{"formula": "Sc2LiO3", "sg": "No. 65", "xc": "r2SCAN+rVV10", "density [g/cm^3]": 3.97, "energy above the convex hull of competing phases [meV per atom]": 17, "cohesion energy [eV atom⁻¹]": 6.37, "DOS(EF) [per eV per atom]": 0.21}